Calculated properties

compound & system & theory & remark & result \\
\hline
the aqueous cleavage of the Si-O bond of Si(OH)3-OSiF3 (a cluster model of SiO2) by H3PO4 & 3 further explicit waters, etchant at 1 mol/L, associative path & LC-ωPBE-D3(BJ)/SMD//B3LYP-D4 & this method missed its lab check & Gibbs energy of the intermediate relative to the separated reactants (adduct, 25 °C) 26.4 kJ/mol \\
water-induced Si–C bond rupture in a low-κ organosilicate modeled as a SiF$_3$-CH$_3$ cluster in aqueous solution & 1 extra explicit H2O, pure water, associative mechanism & ωB97M-V/C-PCM//B3LYP-D4 & this method missed its lab check & Gibbs energy of the intermediate relative to the separated reactants (adduct, 25 °C) 32.3 kJ/mol; Gibbs energy of the second transition state relative to the separated reactants (Si-C breaks and 2 H transfers, 25 °C) 171.8 kJ/mol \\